r²SCAN predicts that AmBS₃ (space group Pna2₁, orthorhombic) has an absolute value of the spin moment μ_S at the Am site (SOC included) of 5.74 Bohr magnetons and a total spin magnetization with SOC of 5.84 μB per formula unit.
r2SCAN+U+rVV10 predicts that BC₅Cl₂MnO₅ (space group Fdd2, orthorhombic) has a convex hull distance ΔE_hull of 664 meV/atom and a mass per unit volume of 2.02 g/cm3.
r2SCAN+rVV10 gives La2EuGe2S8 (space group Cc) a convex hull distance ΔE_hull of 0.0 meV/atom, a crystal binding energy relative to isolated atoms of 4.94 eV atom⁻¹ and a mass per unit volume of 4.32 g/cm3.
r²SCAN gives Pt12Zn3Ga (space group P4/mmm) a volume of 15 Å^3/atom.